Calculated properties

monoclinic NaSbS2 (space group C2/c), (001) surface, 5.7 Å film / DFT (LDA) / ionization energy: 5.30 eV
Nb₆TaC₃N₄ (space group Cm), neutral B interstitial, 42-atom cell / DFT-r2SCAN / maximum host-atom displacement: 0.097 angstrom
CsAlTe2 (space group C2/c) / DFT-PBEsol / Debye temperature from elastic constants: 113.2 K
PtTeCl2, neutral Te-on-Pt antisite in a sheet, 32-atom cell / r²SCAN+D3(BJ)-ATM / CBM depth below vacuum: 5.21 eV
Y₂Se₂Te (space group Immm), (100) slab, 8.4 Å film / WC / CBM depth below vacuum: 3.49 eV
Au₂GeBi₂ (space group P-1), (010) slab, 12.0 Å film / HSE12s / D(E) averaged from about 0.2 eV below to about 0.2 eV above EF: 0.386 states/eV per atom
Ta₄VC₄ (tantalum vanadium carbide) (space group I4/m) / DFT-r2SCAN / mean atomic volume: 11.8 A^3/atom
ordered In₀.₅Al₀.₅P₀.₅Sb₀.₅ (space group P3m1), (11-20) slab, 10.6 Å film / HISS / calculated lowest direct bandgap: 1.818 eV
SiTe (space group R-3m), sheet, 3 layers / r²SCAN-L / D(E) averaged from about 0.2 eV below to about 0.2 eV above EF: 0.115 states/eV per atom
OsRuP4 (space group P2/m), (110) surface, 10.1 Å film / BLYP / electron work function: 4.65 eV
Y₂Sc₂GeBiTe₂ (space group P2/m) / DFT-PBEsol / D(E) averaged from about 0.4 eV below to about 0.4 eV above EF: 0.347 states/eV per atom / Voigt–Reuss–Hill shear modulus: 38.56 GPa / isotropic Young's modulus in the Voigt–Reuss–Hill (VRH) scheme: 96.73 GPa / frequency of the highest optical mode at Γ in the computed cell: 215.1 cm⁻¹ / E_mix (ref. Sc₄GeBiTe₂ and Y₄GeBiTe₂, both P2/m): 40.40 meV/atom / Poisson's ratio (Voigt–Reuss–Hill average): 0.254
Zn₂In₂O₅ (zinc indium oxide) (space group R3m), (11-20) slab, 3.4 Å film / N12 / ionization energy: 5.64 eV
L10 PtCo, Pt-site Cr, 25% Cr / DFT-r2SCAN / lattice parameter a: 2.693 angstrom / length of lattice vector c: 3.686 angstrom / average distance from the impurity site to the 12 nearest atoms: 2.665 angstrom / ΔV/V (per-atom volumes): 0.248 %
ordered Sn₀.₃Si₀.₇ (space group Imm2), neutral Sn-site vacancy (site 1 of 3), 30-atom cell / DFT-HSE06 / D(E) averaged from about 0.4 eV below to about 0.4 eV above EF: 0.060 states/eV per atom
VNb₄O₁₂ (vanadium niobium oxide) (space group P1), Nb-site Hf (site 2 of 4), 1 in 8 / DFT-r2SCAN (remark: doubtful: the cell isn't fully relaxed) / net μ_spin per cell: 1 Bohr magnetons / largest single-site spin moment (m_max): 0.792 Bohr magnetons
V₉Ir intermetallic (space group C2/m), (010) slab, 4.2 Å film / r²SCAN+rVV10 / electron work function: 4.78 eV
In₂TeS₄ (space group I4/m), (100) slab, 7.3 Å film / HISS+SOC / calculated band-gap energy: 3.09 eV
ScTaC2 (space group Pmmn) / DFT (LDA) / D(E) averaged from about 0.4 eV below to about 0.4 eV above EF: 0.161 states/eV per atom
Zr₃Ti₂TaN₆ (zirconium titanium tantalum nitride) (space group C2/m), (010) slab, 9.4 Å film / DFT-HSE06 / electron work function: 2.47 eV
TiWNi₂Si₂ (titanium tungsten nickel silicide) (space group P2₁/m) / DFT-PBEsol / frequency of the lowest Γ-point optical mode (negative values denote imaginary frequencies): 106.4 cm⁻¹
HfMn₈Al₃ intermetallic (space group P3m1), Al-site Sn (next to 3 Al, 1 Hf and 12 Mn), 1 in 9 / PBEsol+DMFT / largest paramagnetic-state d-shell local moment at long times: 1.511 Bohr magnetons / largest equal-time local magnetic moment of any d shell: 2.499 Bohr magnetons
rock-salt indium(III) arsenide, In-site Mn, 1 in 16 / SevenNet-0 (machine-learned potential) / ΔE_sub: -0.48 eV
ordered Ta₁.₅Nb₀.₅Ru (space group Amm2) / MACE-MPA-0 (machine-learned potential) / Voigt–Reuss–Hill shear modulus: 73.96 GPa / isotropic Young's modulus in the Voigt–Reuss–Hill (VRH) scheme: 202.9 GPa / frequency of the highest optical mode at Γ in the computed cell: 223.0 cm⁻¹ / E_mix (ref. Ta₂Ru and Nb₂Ru, both I4/mmm): -5.596 meV/atom / Poisson's ratio (Voigt–Reuss–Hill average): 0.372 / longitudinal acoustic velocity (polycrystalline average): 5.093 km/s
YFeF6 (space group C2/m), (100) surface, 10.5 Å film / DFT-PBEsol / ionization energy: 8.11 eV
La₂Rh₂Zn intermetallic, (001) surface slab, about 12 Å thick (on the ordered crystal's own axes) / optPBE-vdW / D(E) averaged from about 0.2 eV below to about 0.2 eV above EF: 0.645 states/eV per atom
TiV₂C₂ (titanium vanadium carbide) (space group R-3m), (11-20) slab, 7.3 Å film / DFT-r2SCAN / surface energy γ: 3.45 J/m2
EuCuSb (europium copper antimonide) (space group P6₃/mmc), Sb-site Pb, 1 in 8 / DFT-HSE06 (remark: doubtful) / D(E) averaged from about 0.4 eV below to about 0.4 eV above EF: 0.177 states/eV per atom
Pt₅PbSi (platinum lead silicide) (space group P4/mmm), Si-site As, 1 in 4 / DFT-PBEsol / ΔE_sub: 1.79 eV
Cu₃AsS₄ (space group P-43m), S-site Sb, 1 in 16 / DFT (LDA) (remark: doubtful: it includes the strain energy of another functional's geometry) / ΔE_sub: 1.54 eV
Mn₃Zn₂Ga₂ intermetallic (space group C2/m) / DFT-PBEsol / ΔEf: 0.03 eV per atom
Hg2Zn3Te5 (space group Cm), neutral Hg-on-Te antisite (site 3 of 5), 30-atom cell / DFT-HSE06 / calculated ε(lowest unoccupied) − ε(highest occupied): 0.000 eV
V₈W intermetallic (space group I4/mmm), (101) slab, 11.3 Å film / HSEsol (remark: doubtful: it includes the strain energy of another functional's geometry) / surface energy γ: 2.96 J/m2